Na2La2Ti3O10 (I4/mmm) by DFT-PBEsol (remark: doubtful) => directionally averaged hole effective mass (harmonic mean) 1.675 mₑ